Calculated properties

Compound  Symmetry  Case  Theory  Remark  Result  experiment
Cr3 Si4  I4/mmm, tetragonal  -  r2SCAN  -  ΔEf -0.2 eV atom⁻¹  -
As3 Fe3 Ta1 Ti2  Amm2, orthorhombic  -  r2SCAN  -  ΔEf -0.4 eV atom⁻¹  -
Ca1 Se2 Sn1  P4/mmm, tetragonal  -  PBEsol+D3(BJ)  -  single-crystal elastic constant C44 14.76 GPa; Poisson's ratio (Voigt–Reuss–Hill average) 0.277; longitudinal wave velocity of the polycrystalline aggregate 4.403 km s⁻¹; vt (polycrystal) 2.444 km s⁻¹; Debye temperature ΘD from the average sound velocity 275.8 K  -
As1 Mg2 P1 Sr1  Cmmm, orthorhombic  -  HSE06  -  calculated band gap Eg 1.1 eV  -
YSi2  P6/mmm  (10-11) surface, 7.8 Å film  r2SCAN  -  vacuum work function 4.1 eV  YSi2 (phase not stated): work function 3 eV
ordered Sn₀.₂₅Ge₀.₇₅Se₀.₇₅Te₀.₂₅  R3m, rhombohedral  (112̄0) facet, 10.1 Å thick layer  HSE06  -  calculated minimum direct band gap 1.260 eV  -
B2 C1 Ni2 Y1  I4/mmm, tetragonal  (100) facet, 5.3 Å thick layer  LDA  doubtful: it includes the strain energy of another functional's geometry  γ_surf 2.6 J/m2  -
Hf2Pt2S3Se5  P3m1  neutral Pt vacancy (next to 6 Se), 48-atom cell  HSE06+D3(BJ)  -  calculated widest band gap in the vicinity of the Fermi level 0.485 eV; calculated energy gap between occupied and unoccupied states 0.485 eV  -
B4 Ir3 Rh3 Sc2  P2/m, monoclinic  iron incorporated on the iridium sublattice (site 1 of 2), 1-in-6 replacement  HSE06  -  energy of substitution 1.3 eV  -
Bi1 La3 O1  R3̄m, rhombohedral  boron incorporated on the oxygen sublattice, 1-in-7 replacement  SevenNet-l3i5 (machine-learned potential)  -  energy of substitution 4.5 eV  -
Mg5 Pt1 Rh2  Pbam, orthorhombic  cobalt incorporated on the platinum sublattice, 1-in-4 replacement  optPBE-vdW  -  energy of substitution 2.3 eV  -
ordered AgInS₀.₅Te₁.₅  C2, monoclinic  phosphorus incorporated on the sulfur sublattice, 1-in-4 replacement  HSE06  doubtful: it includes the strain energy of another functional's geometry  energy of substitution 1.8 eV  -
Bi1 In1 Sb2 Te6  Pm, monoclinic  2D sheet, 2-layer slab  r2SCAN+rVV10  -  calculated band gap Eg 0.2 eV  -
Cd2MnHgTe4  Pmm2  Bi substituting for Mn, 1 in 4  rMS-RPBEl  doubtful: it includes the strain energy of another functional's geometry  energy of substitution 1.7 eV  -
chalcopyrite AgAlTe₂  -  arsenic incorporated on the tellurium sublattice, 1-in-16 replacement  r2SCAN+D3(BJ)-ATM  -  net magnetic moment of the simulation cell (spin only) 0.966 μ_B; highest spin magnetic moment among all atomic sites 0.221 μ_B  -
Au3 In1 Sb2  Cmcm, orthorhombic  -  GAM  -  calculated band gap Eg 0.0 eV  -
C1 N1 P2 V4  P3̄m1, trigonal  sulfur incorporated on the nitrogen sublattice, 1-in-4 replacement  optB88-vdW  -  mean density of states in a window of roughly ±0.4 eV centred on EF 0.599 states/eV per atom  -
Ce1 N1  Fm3̄m, cubic  -  r2SCAN  -  ⟨vF⟩ 2.325 10⁵ m/s  -
tetragonal FeSi₂  -  (110) facet, 5.7 Å thick layer  HISS  -  mean density of states in a window of roughly ±0.2 eV centred on EF 0.450 states/eV per atom  -
Sr5 Tl3  Fmmm, orthorhombic  neutral thallium vacancy (10-fold site), 32 atoms per supercell  HSE06  -  mean density of states in a window of roughly ±0.4 eV centred on EF 0.887 states/eV per atom  -
Cs3Rb2CuBiSb  R3m  -  PBEsol  -  longitudinal wave velocity of the polycrystalline aggregate 2.174 km s⁻¹; vt (polycrystal) 1.157 km s⁻¹; Debye temperature ΘD from the average sound velocity 111.2 K  -
As1 Ga1 In5 P5  Pmm2, orthorhombic  neutral phosphorus vacancy (site 4 of 5), 24 atoms per supercell  DD-RSH-CAM  doubtful: the run may have ended in a false, metastable or unconverged electronic or spin state  calculated widest band gap in the vicinity of the Fermi level 0.473 eV; net magnetic moment of the simulation cell (spin only) 0.250 μ_B; highest spin magnetic moment among all atomic sites 0.040 μ_B  -
Cr1 Mo8  I4/mmm, tetragonal  -  PET-OMat-S (machine-learned potential)  -  single-crystal elastic constant C44 91.60 GPa; Poisson's ratio (Voigt–Reuss–Hill average) 0.306; longitudinal wave velocity of the polycrystalline aggregate 6.269 km s⁻¹; vt (polycrystal) 3.312 km s⁻¹; Debye temperature ΘD from the average sound velocity 443.4 K  -
Ca2Pd4AgSb3  P-4m2  -  WC  -  mean density of states in a window of roughly ±0.4 eV centred on EF 0.447 states/eV per atom  -
Ga3 Rh1  P4₂/mnm, tetragonal  (100) facet, 6.5 Å thick layer  r2SCAN  -  vacuum work function 4.4 eV  -
F6 Ga1 Nb1  P312, trigonal  neutral interstitial oxygen atom, 24 atoms per supercell, pure elements as reference  SevenNet-0 (machine-learned potential)  -  E_form -2.5 eV  -
Co1 Zn1 Zr2  P4/mmm, tetragonal  titanium incorporated on the zirconium sublattice, 1-in-16 replacement  PBEsol  -  energy of substitution 0.1 eV  -
Cd1 Pb2 Se1 Te2  Imm2, orthorhombic  (100) facet, 8.7 Å thick layer  r2SCAN  -  VBM depth below vacuum 4.8 eV  -
ordered Sc₂CS₀.₅Se₀.₅  P6̄m2, hexagonal  (112̄0) facet, 3.4 Å thick layer  HISS+SOC  doubtful: this k-mesh is coarse for a metal  VBM depth below vacuum 4.9 eV  -
Ba1 O8 Ti1 V2  C2/m, monoclinic  (110) facet, 14.1 Å thick layer  SCAN+rVV10  -  EA 3.9 eV  -
Ge1 Mn1 Zr1  Pnma, orthorhombic  (010) facet, 5.6 Å thick layer  PBEsol  -  γ_surf 2.3 J/m2  -
Al2 Te5  C2/m, monoclinic  2D sheet, 2-layer slab  r2SCAN+D3(BJ)  -  EA 3.7 eV  -